platinum [Fm-3m], P substituting for Pt at the (111) coherent twin boundary
functional: RPBE on r²SCAN geometries
remark: not checked against measurements; a lower structure may be missing
E_seg at the site nearest the fault plane, negative for binding: -0.271 eV